First-principles data

rev-vdW-DF2+U run on MnZnTe2 [Cm], +0.75% biaxial strain in the (010) plane finished: maximum local spin moment = 4.531 μB
DFT-PBEsol run on ilmenite-type manganese metastannate, biaxially strained by -2.25% in the (0001) plane finished: maximum local spin moment = 4.300 μB
DFT-r2SCAN run on SmCo2Al3 [P6/mmm], +1.5% biaxial strain in the (0001) plane, other dimensions held finished: maximum local spin moment = 5.294 μB
DFT-PBEsol run on ScNiBi [F-43m, No. 216], cell parameters taken from YNiBi finished: maximum local spin moment = 0.000 μB, Hill-averaged Poisson ratio = 0.204, longitudinal sound speed in the polycrystalline material = 3.854 km s⁻¹, aggregate shear-wave velocity V_S = 2.351 km s⁻¹, Debye characteristic temperature from elastic data = 276.9 K
SCAN run on KTiOSe [Pmm2, No. 25], +1.5% biaxial strain parallel to (100), zero out-of-plane strain finished: maximum local spin moment = 0.888 μB
DFT-PBE run on Hf3VO8 [Cmmm, No. 65] finished: maximum local spin moment = 1.229 μB
DFT-r2SCAN run on Fe3NO4F3 [R3, No. 146] finished: maximum local spin moment = 3.630 μB
PBE+U run on MnBO3 [C2/c, No. 15] finished: maximum local spin moment = 3.960 μB